Computed values

| Compound | Space group | System | Theory | Remark | Result |
|---|---|---|---|---|---|
| reconstructed clean C54-TiSi2(001) after adsorption of 11.5 F per nm² | - | A = 1.57 nm² per surface cell | rev-vdW-DF2//r2SCAN+rVV10 | a rebuilt layer, which a real surface needn't reach | work function 5.10 eV; change in work function from the unmodified surface 0.52 eV |
| amorphous Al2O3 surface carrying 7.2 × 10¹⁴ OH/cm² | - | band of the bend of OH bonded to two Al (the 3rd highest in wavenumber of 4 such; one mode per cell) at the reacting site after the step O-H* + HfCl4 → O-HfCl3* + HCl, A_cell = 1.1 nm² | r2SCAN+rVV10 | not checked against measurements; one small patch, and a learned potential made the glass; other bonds also changed, which the equation doesn't show; the product may have lower forms | IR band intensity per simulation cell (electric field along the surface normal) 17 km/mol |
| the gas-phase silylation WO2Cl2 + Si2Cl6 → WO2(SiCl3)Cl + SiCl4 | - | - | CCSD(T)//ωB97X-D3(BJ) | not checked against measurements | reaction enthalpy ΔH_r (298 K) 29.1 kJ/mol |
| acid hydrolysis of the In–Sb bond in the InSb cluster model InCl2(H2O)-SbH2 by aqueous H3O⁺ | - | explicit solvation by 3 extra waters, 1 molar etchant, hydrolytic mechanism | ωB97M-V/SMD//B3LYP-D4 | this method missed its lab check; includes the metal's uptake of water; the metal may hold too few waters | electronic energy of the first transition state relative to the separated reactants (2 H transfers) 44.7 kJ/mol; ΔE(TS2, In–Sb cleavage) relative to separated reactants -12.3 kJ/mol |
| 2H-WSe2:Mn (P63/mmc, [Mn] = 6.7×10²⁰ cm⁻³, 4.17% of W sites) | - | bulk van der Waals crystal, ordered neutral dopants, lattice fixed at undoped-host r2SCAN+rVV10 values, mm2 (C2v) site, without spin-orbit coupling | r2SCAN on r2SCAN+rVV10 geometries | not checked against measurements; another form is close in energy, and other methods may prefer it; one dopant per cell can't show mixed charge states | number of free carriers each dopant contributes to the host bands 0.00 |
| 16-formula-unit cell of α-PbO2-phase TiO2 containing 1 La and 1 Sb in place of Ti atoms | - | most stable arrangement identified, P1 cell fully relaxed at 0 GPa | r2SCAN+rVV10 | not checked against measurements; the α-PbO2-type cell is partly reconstructed; the α-PbO2-type cell's phonons weren't tested | smallest lattice constant 4.617 Å; intermediate lattice parameter 4.968 Å; longest lattice parameter 5.549 Å; formula-unit volume 31.81 Å³; maximum atomic offset with respect to the ideal structure 0.46 Å |
| β-phase Si3N4 (0001) surface with areal densities of 6.0 NH2/nm² and 6.0 NH/nm² | - | band of the rock of CH3 bonded to Si (the higher in wavenumber of 2 such; 2 modes per cell) at the reacting site after the step N-H* + SiMe2(NMe2)2 → N-SiMe2(NMe2)* + HNMe2, A_cell = 1.5 nm² | r2SCAN+rVV10 | the product may have lower forms | contribution of the assigned motion to the band 58 % |
| zinc-blende boron nitride | - | C on the B site next to H at an interstitial site, charge -1, spin 1/2, about Cs symmetry, nucleus: N with 3 B at 1.48 to 1.49 Å, 1.96 Å from the atom with the most spin | r2SCAN on HSE06 geometries | this charge is never the stable one | ¹⁴N nuclear quadrupole coupling constant -1.89 MHz; spin density integrated over the atom's Voronoi cell 0.243 electrons |
| the gas-phase ion-pair formation e⁻ + AlMe2(NC4H8) → AlMe2⁻ + NC4H8⁺ (rearranged) + e⁻ | - | ligand: pyrrolidino | CCSD(T)//ωB97X-D3(BJ) | not checked against measurements | thermochemical threshold E_th(0 K) 8.36 eV |
| bixbyite In2O3 | Ia-3 | N on O's site next to interstitial H, net spin 1 μB at charge +1 and 0 μB at charge 0, in a metastable form at charge +1 | DD-r2SCAN | one charge is never the lowest (negative U) | configuration-coordinate difference ΔQ between the q = +1 and q = 0 equilibrium geometries 2.55 amu^½ Å; maximum atomic displacement between charge states +1 and 0 0.14 Å |
| hydroxylated monoclinic HfO2 (-111) facet with 2.3 terminal OH and 2.3 μ-OH groups per nm² | - | N atom (in C16H41HfN4; bonded to H, 2 C and Hf) of reacted Hf(NEt2)4 (turned into C16H41HfN4 (with H from the slab, on O)), at a coverage of 0.57/nm² | PBEsol ΔSCF on r2SCAN+rVV10 geometries | its lab check passed, but had no case like this; other products may be lower | N 1s BE (vs. E_vac of the adsorbate-free surface, one-point calibration to experiment) 404.35 eV |
| 4H-silicon carbide | - | vanadium on the Si site next to H at an interstitial site, 4H, defect at Si(k), charge state +1 with S = 1/2, symmetry close to C1 | r2SCAN on HSE06 geometries | - | net unpaired spin on all carbon atoms combined 0.03 electrons; net unpaired spin on all hydrogen atoms combined 0.03 electrons; net unpaired spin on all silicon atoms combined 0.05 electrons; net unpaired spin on all vanadium atoms combined 0.90 electrons |
| amorphous indium gallium zinc oxide with an atomic ratio of In:Ga:Zn = 1:4:1 | - | Ga atom (bonded to 4 O; 3.45 Å from the defect) at an O vacancy holding one H (charge +1; as H on metal; the missing O was bonded to 3 Ga; nearest metals Ga at 1.8 Å, Ga at 2.0 Å, Ga at 2.5 Å, Ga at 3.4 Å and In at 3.6 Å) | r2SCAN | not checked against measurements; a learned potential made the glass; without the cell's charged background, about 0.2 eV higher per unit of positive charge; with the core hole its sign may differ | Ga 1s binding energy shift in the initial-state approximation, relative to the Ga mean in the pristine film 0.01 eV; initial-state Ga 1s core-level binding energy shift relative to the same atom in the defect-free structure 0.15 eV |
| clean Al(111) | - | reaction H2 → H* + H* (dissociative adsorption), lateral cell area of 1.10 nm² | r2SCAN+rVV10 | - | ZPE correction to the activation barrier, relative to the adsorbed state -0.07 eV; ZPE(TS) − ZPE(separated reactants) -0.04 eV; ZPE shift of the initial-state adsorption energy (before reaction) 0.03 eV; ZPE correction to the reaction energy, separated reactants → product 0.03 eV |
| Se-substituted 3C-SiC (F-43m) at a doping level of 3.0×10²¹ atoms/cm³ (6.25% of C lattice positions) | - | periodic neutral impurities, r2SCAN lattice of the undoped host, spin-orbit coupling neglected | TASK on r2SCAN geometries | not checked against measurements; the Fermi level is uncertain | E_F − E_C 1.196 eV |
| oxidation of the Ge–Si bond in the SiGe cluster model GeH2(OH)-SiH3 by H2SO5 in aqueous solution | - | nonconcerted oxidation, 3 additional explicit H₂O, 1 M preformed etchant complex | ωB97M-V/C-PCM//B3LYP-D4 | this method missed its lab check | G_rel of the reactant complex (RC) at 25 °C, with the infinitely separated reactants set to zero 5.3 kJ/mol; Gibbs free energy of the intermediate (bond intact) relative to the separated reactants at 25 °C 74.7 kJ/mol; Gibbs energy of the second transition state relative to the separated reactants (Ge-O forms, Ge-Si breaks, O-O breaks and H transfer, 25 °C) 82.5 kJ/mol; relative free energy of the product complex (PC) at 25 °C, with the sum of the isolated reactants set to zero -444.9 kJ/mol |
| BAs (boron arsenide) | F-43m | uniaxial tension along [111] superimposed on a constant hydrostatic tensile stress of 2 GPa, other stress components relaxed, stress and strain relative to the hydrostatic state | RPBE | - | true tensile stress σ at ε = 1% 2.87 GPa; true tensile stress σ at ε = 2.5% 6.85 GPa; true tensile stress σ at ε = 5% 12.6 GPa; true tensile stress σ at ε = 7.5% 17.2 GPa; true tensile stress σ at ε = 10% 20.5 GPa; true tensile stress σ at ε = 12.5% 22.3 GPa |
| N-decorated O vacancy near the interface of amorphous Al2O3 on amorphous InGaZnO4 | - | 6.6 Å deep in a-InGaZnO4, measured from interface 2 | r2SCAN | one site in one model; a metastable level in HSE06; the glass itself may hold the carrier; includes a wider rearrangement of the stack; the same calculation in HSE06 missed its lab check | thermodynamic charge-state transition energy (0/-1) measured from the valence band top of amorphous InGaZnO4 0.35 eV |
| an extra F atom in amorphous Ru72B28 | - | in one cell, at the highest saddle of the easiest endless path, with nearby atoms Ru 2.06, Ru 2.08, Ru 2.08, Ru 2.14, Ru 2.60 Å away, without zero-point energy | RPBE on rescaled r2SCAN geometries | not checked against measurements; a most stable site has a host atom moved to another place, and a lower one may have been missed; for H in metallic glasses such barriers are mostly above the measured ones; a learned potential made the glass | diffusion activation energy E_D 1.77 eV |
| amorphous Al2O3 on amorphous InGaZn4O7 | - | O atom (bonded to 1 Al at 1.77 Å and 2 Zn at 1.88 to 2.02 Å; 2.8 Å from the defect's centre; 0.4 Å into the amorphous Al2O3 from the interface) at an O vacancy (charge 0; 0.1 Å into the amorphous Al2O3 from the interface) in a stack | r2SCAN ΔSCF on HSE06 geometries | atoms' shifts narrowly missed their lab check; one small model of the interface; includes a wider rearrangement of the stack | ΔE_B(O 1s) referenced to the average line position inside the a-Al2O3 layer without the defect -1.09 eV |
| amorphous indium gallium zinc oxide with an atomic ratio of In:Ga:Zn = 3:2:1 | - | O atom (neighbours Ga at 1.82 Å (which has 4 O), In at 2.13 Å (6 O), In at 2.19 Å (6 O); 3.36 Å from the defect) at an O vacancy (charge +2; the missing O was bonded to 1 In and 2 Ga; nearest metals In at 2.3 Å, Ga at 2.3 Å, Ga at 2.4 Å, In at 2.9 Å and In at 3.4 Å) | HSE06 on r2SCAN geometries | such values missed their lab check; a learned potential made the glass; includes a lasting rearrangement of the glass; the sign means little, as η is near 1 | ¹⁷O QCC (C_Q) 5.52 MHz; electric-field-gradient (EFG) asymmetry η 0.98 |
| phosphorus adatom on tungsten (110) | - | - | r2SCAN+rVV10 | not checked against measurements | adatom adsorption energy, E_ads = E(slab+atom) − E(slab) − E(atom) -6.255 eV |
| 2H-tungsten diselenide | - | N on the Se site next to Nb on the W site, 2H polytype, at the measured lattice, charge -1, Cs symmetry, local vibrational mode: the 3rd highest of 3 | RPBE | - | harmonic wavenumber 543 cm⁻¹ |
| H3PO4-assisted hydrolysis of the Ge–Si bond in the SiGe cluster model GeH3-SiH3 in aqueous solution | - | 3 additional explicit water molecules, 1 M etchant, direct pathway without adduct formation | B3LYP-D4/C-PCM | this method missed its lab check; ωB97M-V's barriers for Ge and SiGe are far above those from measured etch rates | ΔG(lower → upper point) at T = 25 °C using the barrier-determining pair from ωB97M-V 195.0 kJ/mol |
| CH3CCH* dissociating to CH3CC* + H* on Al/Cu-terminated η2-CuAl(001) (b < c < a) | - | - | RPBE//rev-vdW-DF2 | not checked against measurements | reaction energy with each species adsorbed separately 0.77 eV |
| gaseous POBr | - | name: bromooxophosphorus | G0W0@ωB97X-D3(BJ)//ωB97X-D3(BJ) | not checked against measurements | vertical ionization energy from occupied level 6 (counted from the HOMO, degenerate levels as one) 25.0 eV; vertical ionization energy from occupied level 7 (counted from the HOMO, degenerate levels as one) 31.6 eV |
| reaction SiH3CH3* → CH3* + SiH3* on Si-terminated MnP-type RhSi(011) (axes b < a < c) precovered with 10.1 F per nm² | - | lateral cell area: 1.58 nm² | optB88-vdW//rev-vdW-DF2 | the same calculation in rev-vdW-DF2 missed its lab check on clean surfaces' barriers; the surface itself rearranges; the layer rearranges into a lower form than its reference; the layer has a lower arrangement that the search missed; the saddle has no imaginary mode on a rigid slab; counts from the reactant's rearranged layer; the top may be too high, as its layer is in a higher form than the reactant's; may include a further rebuilding of the surface | activation energy from the adsorbed reactant 1.79 eV |
| Hf(N(CH3)2)3 adsorbed on Si-terminated HfSi(210) (axes b < c < a) | - | - | rev-vdW-DF2 | - | shortest Hf-Si distance (adsorbate Hf, surface Si) 2.70 Å; minimum Hf-Hf bond length between adsorbate and surface 3.33 Å; shortest N-Hf distance (adsorbate N, surface Hf) 2.32 Å; length of the Hf–C bond in the adsorbed state 2.76 Å; longest Hf-N bond length in the adsorbate 2.23 Å; longest C-N bond length in the adsorbate 1.49 Å |
| chlorine loss from adsorbed SiClI3 (SiClI3* → SiI3* + Cl*) on the Mo/Si-terminated (110) slab of tetragonal MoSi2 | - | - | harmonic transition-state theory on RPBE//rev-vdW-DF2 | - | log10 k_fwd (s⁻¹) at 200 °C 7.5; log10 k_fwd (s⁻¹) at 300 °C 8.4; log10 k_fwd (s⁻¹) at 400 °C 9.0; log10 of the reverse rate constant in s⁻¹ at 300 °C, per site at unit coverages 2.9; log10 of the reactive uptake coefficient per gas-surface collision at T = 300 °C 0.0 |
| cluster of 5 Au atoms on the bare RuAl(110) surface | - | minimum-energy configuration found, non-reacted with the surface | RPBE | the same calculation in r2SCAN+rVV10 missed its lab check; a larger cell may hold a lower, longer shape | energy cost of splitting off one atom as an isolated adatom 0.05 eV |
| S-covered CoSi2(111), Si-Co-Si trilayer terminated (8.2 S per nm², starting from the bare surface) | - | reaction S(g) → S(surface), A = 1.10 nm² per surface cell | RPBE//r2SCAN+rVV10 | not checked against measurements; a rebuilt layer, which a real surface needn't reach | cumulative average reaction energy up to this coverage, starting from zero -3.93 eV |
| clean Ir(111) | - | band of the rock of CH3 bonded to Si (mixed with the antisymmetric Si-C stretch of CH3 bonded to Si; the 2nd highest in wavenumber of 3 such; 2 modes per cell) at the reacting site after the step SiHMe3 → SiMe3* + H*, A_cell = 1.0 nm² | rev-vdW-DF2 | such values missed their lab check in r2SCAN+rVV10; the product may have lower forms | intensity-weighted mean harmonic frequency 714 cm⁻¹ |